DFT results

crystal; symmetry; case; functional; remark; calculated band gap [eV]; measured
Ag2Cu7; Immm; -; DFT-HSE06; -; 0.00; -
In2Sb2S3Te3; P2/m; shear strain of +1.2% between the [100] and [010] directions; HSE06+D3(BJ); -; 0.00; -
BaAgZn2; R-3m; -; r2SCAN+SOC; -; 0.00; -
silicon ditelluride; P6_3/mmc; -; BEEF-vdW; -; 0.00; -
cubic CaSiO3 perovskite; Pm-3m; -4.5% uniaxial strain along [001], other dimensions held; DFT-r2SCAN; -; 5.40; -
NaMg2AlSeS3; Cm; (010)-plane biaxial strain: +1%; mTASK; -; 5.91; -
CsH; Pm-3m; +3% biaxial strain in the (111) plane, other dimensions held; DFT-HSE06; -; 3.58; CsH (Fm-3m): band gap 4.4 eV (at zero pressure)
carbon tetrafluoride; Cmc2_1; under an applied pressure of 2 GPa; PBEsol+D3; -; 10.49; -
MnIn2SnO6; R3; (10-10)-plane biaxial strain: -1.5%; PBEsol+DMFT; -; 1.89; -
Fe5PtNi2; I4/mmm; -; HSEsol; -; 0.00; -
In2Al3As3Bi2; Imm2; -; DFT-HSE06; -; 0.22; -
Mn2CuIn; F-43m; -; MS-PBEl; -; 0.00; -
Cu9Hg2Ge; P4/mmm; on the lattice of Cu9Zn2Ge; DFT-r2SCAN; -; 0.00; -
Ag2Te2Se; C2/m; -; WC; -; 0.00; -
ErPdAs2; P4/nmm; fixed UPdAs2 cell; HISS; -; 0.00; -
AlGaS2Te; Imm2; -; DFT-r2SCAN; -; 2.35; -
CsH3Cu2S2O10; C2/m; -; DFT-HSE06; doubtful: the k-points may have missed a band edge, or a crossing of bands; 0.16; -
Y2SnTe4; P-1; ordered, space group P-1; PBE0; -; 1.82; -
MoCoGe; Pnma; -; PBEsol+DMFT; -; 0.00; -
La2RhCd4Ge2; I4/mmm; -; DFT-PBEsol; -; 0.00; -
Ag6ZnGa; P4/mmm; -; r2SCAN+SOC; -; 0.00; -
AgZnCdTlS4; C2; -; AM05; -; 0.53; -
delafossite YCuO2; R-3m; -1.2% biaxial strain in the (10-10) plane; DFT-HSE06; -; 3.88; unstrained YCuO2 (phase not stated): optical gap 3.5 eV
C16H22N2O4S; P1; under an applied pressure of 2 GPa; r2SCAN+D3(BJ); -; 1.57; -
AgZn5; I4/mcm; -; DFT-HSE06; -; 0.00; -
Co4CO; Fdd2; fixed Co4CN cell; PBEsol+DMFT; -; 0.00; -
chromium sulfide chloride; P3m1; -; DFT-HSE06; -; 2.89; -
MAX-phase Ti2GaN; -; -; HISS+SOC; -; 0.00; -
gamma′-trinickel aluminide; -; ε_[111] = +1.6%, uniaxial; DFT-HSE06; -; 0.00; unstrained Ni3Al (Cu3Au type, Pm-3m): band gap 0 eV (a metal, no gap)
Mo5Ge3; I4/mcm; ε_[110] = -0.75%, uniaxial; DFT-HSE06; -; 0.00; unstrained Mo5Ge3 (I4/mcm): band gap 0 eV (metallic, no gap)
Fe2ZnSi; P4/mmm; ε_[001] = +3%, uniaxial; TPSS; -; 0.00; -
Ca2HgC3N6; C2/m; fixed Cd2HgC3N6 cell; mTASK; -; 2.39; -